r2SCAN predicts that γ-WO₃ has an electron mass (along a) of 0.28 m_e, an electron mass (along b) of 0.35 m_e and an electron mass (normal to the ab plane) of 47 m_e. In experiments on it, the electron mass is 0.9 m_e (298 K, approximate value).
r2SCAN+rVV10 predicts that C₃₂H₂₈Cl₄CuN₆O₂ (P1̄, No. 2) has an electron mass (along b) of 6.9 m_e and an electron mass (at 7° from the normal to the bc plane) of 28 m_e.